Computed values

cubic GaN (110)/cubic LaAlO₃ (110) was studied in r2SCAN+rVV10, where its work of separation equals 2.28 J/m², its shortest distance across equals 1.86 Å and its interface dipole equals 0.776 eV.
Pbam Pb3O4(110) on Fm-3m CaF2(111), fit 2 was studied in r2SCAN+rVV10, where its work of separation equals 0.257 J/m², its shortest distance across equals 2.81 Å and its interface dipole equals 0.194 eV.
Pm-3m TlCl(100) on Pnma GeS(001) was studied in r2SCAN+rVV10, where its work of separation equals 0.227 J/m², its shortest distance across equals 3.29 Å and its interface dipole equals -0.375 eV.
Within r2SCAN+rVV10, the Ca-terminated CaTiO₃ (010) (orthorhombic perovskite structure)/NiAl (110) interface (remark: this method failed a lab check: a work of adhesion's change between two substrates) is found to have a work of separation of 1.14 J/m², a work of adhesion (at most twice the metal's surface energy) of 1.14 J/m² and a contact angle of 116 degrees.
the KBr (001) (rock salt structure)/Zn (0001) interface was studied in r2SCAN+rVV10 (remark: this method failed a lab check: a work of adhesion's change between two substrates), where its work of separation equals 0.300 J/m², its work of adhesion (at most twice the metal's surface energy) equals 0.299 J/m² and its contact angle equals 119 degrees.
tetragonal LaOF (101)/zircon-type CaCrO₄ (100) was studied in r2SCAN+rVV10, where its work of separation equals 0.672 J/m², its shortest distance across equals 2.25 Å and its interface dipole equals -0.537 eV.
tetragonal Ba₃In₂O₆ (001)/cubic CaSe (100) was studied in r2SCAN+rVV10, where its work of separation equals 1.28 J/m², its shortest distance across equals 2.39 Å and its interface dipole equals -1.94 eV.
orthorhombic RuAs₂ (010)/cubic GaP (110) was studied in r2SCAN+rVV10, where its work of separation equals 1.68 J/m², its shortest distance across equals 2.46 Å and its interface dipole equals -0.265 eV.
Fm-3m Au(100) on P63/mmc CuScO2(11-20), fit 2 was studied in r2SCAN+rVV10 (remark: this method failed a lab check: work of separation), where its work of separation equals 1.13 J/m².
trigonal SiTe₂ (101̄0)/triclinic HfZrO₄ (101) [baddeleyite (-101)], lattice match 2 was studied in r2SCAN+rVV10 (remark: this method failed a lab check: work of separation), where its work of separation equals 0.472 J/m².
P21/m TiS3(10-1) on P42/mnm MgF2(110), fit 2 was studied in r2SCAN+rVV10, where its work of separation equals 0.314 J/m², its shortest distance across equals 2.68 Å and its interface dipole equals 0.0378 eV.
Within r2SCAN+rVV10, cubic Na₂S (111)/cubic InSb (111)A, lattice match 2 is found to have a work of separation of 0.709 J/m², a shortest distance across of 2.73 Å and an interface dipole of -1.82 eV.
InSe (0001) [P6₃/mmc]/orthorhombic CsO (011) was studied in r2SCAN+rVV10, where its work of separation equals 0.274 J/m², its shortest distance across equals 3.61 Å and its interface dipole equals 2.45 eV.
monoclinic PbTi₃O₇ (100)/TiO₂ (101) [I4₁/amd] was studied in r2SCAN+rVV10, where its work of separation equals 0.893 J/m², its shortest distance across equals 1.89 Å and its interface dipole equals -1.29 eV.
L12 Ni₃Si (100)/cubic CaO (100) was studied in r2SCAN+rVV10 (remark: this method failed a lab check: work of separation), where its work of separation equals 1.33 J/m².
Within r2SCAN+rVV10, orthorhombic Ge₂ON₂ (110)/rhombohedral NaNO₃ (101̄4), lattice match 2 is found to have a work of separation of 0.880 J/m², a shortest distance across of 1.92 Å and an interface dipole of 0.896 eV.